Calculated properties

bare W(110), ordered monolayer of the thiol C11H24OS (R-SH → RS* + ½ H2, R = 11-hydroxyundecyl), 3.54 molecules per nm², 1 per cell by optB88-vdW on rev-vdW-DF2 geometries (remark: not checked against measurements; noisy by about 0.05 eV) -> work function of the bare surface 5.05 eV
bare Cu(100) surface, ordered monolayer of the thiol C8H18S (R-SH → RS* + ½ H2, R = octyl), 5.26 molecules per nm², 2 per cell by optB88-vdW on rev-vdW-DF2 geometries (remark: not checked against measurements; noisy by about 0.05 eV) -> work function of the bare surface 4.84 eV
bare Mo(110) surface, ordered monolayer of the alkyne C14H26 (R-C≡CH → RCC* + ½ H2, R = dodecyl), 3.58 molecules per nm², 1 per cell by optB88-vdW on rev-vdW-DF2 geometries (remark: not checked against measurements; noisy by about 0.05 eV) -> work function of the bare surface 4.85 eV